formula, symmetry, case, method, remark, result
trigonal Al2La3Se7, "P3, #143", "neutral v_Se center, at the Se-rich extreme", r2SCAN+rVV10, -, E_f 3.14 eV
orthorhombic CuNiZn2, "Pmmn, #59", "(2 1 1) face, non-spin-polarized", r²SCAN, -, work function Φ 4.72 eV
Hf5B6, Cmmm, (010) surface, r²SCAN, -, E_surf 1.98 J/m²
cubic Hf2OsRu, "Fm-3m, #225", -, r²SCAN, -, theoretical energy gap 0.00 eV
trigonal CaLi4S2Si2, "P-3m1, #164", -, r²SCAN, -, calculated density 1.94 g/cm3; energy above the lowest-energy combination of other phases 49 meV per atom; cohesive energy E_c 3.73 eV per atom
MgGaAlSnN4, I-4, interstitial H, r²SCAN, may include the filling of a band, binding energy E_b of one inserted H atom -1.86 eV
orthorhombic Ba4O8Pd2Sn, "Immm, #71", -, HSE06, -, net magnetization 0.00 μB per atom
monoclinic AcBr2F5Pb2, "C2/m, #12", (0 1 0) face, r2SCAN+rVV10, -, IP 7.44 eV
hexagonal BNi6P2, "P-62m, #189", -, r²SCAN, -, net magnetization 0.00 μB per atom
monoclinic NiS4Ti2, "P2/m, #10", -, r²SCAN, -, bulk elastic modulus 80 GPa
Sc2Zr2Mn3Fe3Ru2, P-6m2, -, r²SCAN, -, largest atomic magnetic moment 3.15 μ_B; J_s 0.55 T; magnitude of the spin polarisation of the Fermi-level density of states 6 %; FM stabilisation energy against the most favourable competing order -64 meV per magnetic atom
monoclinic HgIn4MgSe8, "Pm, #6", -, r2SCAN+rVV10, -, calculated density 5.68 g/cm3; energy above the lowest-energy combination of other phases 14 meV per atom; cohesive energy E_c 3.22 eV per atom
NiPd2Si3, Pnma, "(013) surface, no spin", r²SCAN, -, E_surf 1.33 J/m²
NaInH4, Cmcm, -, r²SCAN, -, atomic volume 14.9 Å³/atom
Nb5N6, P63/mcm, (10-12) surface, RPBE, -, ΔE_CO* (RPBE) -0.94 eV
orthorhombic Mg2N6NaTaZr2, "Fddd, #70", (1 3 0) face, r²SCAN, -, E_surf 1.06 J/m²
monoclinic N4Yb4Zr, "C2/m, #12", (1 0 1) face, r²SCAN, -, E_surf 0.97 J/m²
ordered inverse spinel magnesium gallate, "P4122, #91", (1 1 0) face, r²SCAN, -, IP 6.60 eV
orthorhombic BeGeN4SiZn, "Pmc21, #26", -, HSE06, -, "m*_DOS,e (HSE06) 0.34 m_0; HSE06 conduction-band complexity factor 1; HSE06 electron effective mass along the lightest direction 0.33 m_0; HSE06 electron effective mass along the heaviest direction 0.39 m_0; HSE06 minimum direct CB1–CB2 splitting near the CBM 1.33 eV; assured electron complexity factor (HSE06) 1"
InRhO3, Pnma, -, r²SCAN, -, formation energy -1.33 eV per atom
hexagonal Co3SiTi2, "P63/mmc, #194", (11-22) face, r²SCAN, -, E_surf 2.50 J/m²
wittichenite BiCu3S3, -, "element: Cu, temperature: 600, vacancies: 4", "PET-MAD corrected by r2SCAN, by classical dynamics", -, "log₁₀ D*(Cu) (value or upper bound, 600 K, 4% Cu vacancies, MD with a DFT-corrected MLIP) -5.65 cm²/s; log₁₀ σ_Cu (ionic, 600 K, 4% of Cu sites vacant, MD with DFT-corrected potential, value or upper limit) -0.50 S/cm; activation energy of copper self-diffusion with 4% vacancies on the copper sublattice from molecular dynamics with a DFT-corrected interatomic potential 0.30 eV"
CsRh4Ge2As, P4/nmm, -, PBEsol, -, net magnetization 0.00 μB per atom
tetragonal GdMoO16Zr6, "I422, #97", -, r²SCAN, -, calculated density 6.46 g/cm3; energy above the lowest-energy combination of other phases 68 meV per atom; cohesive energy E_c 7.16 eV per atom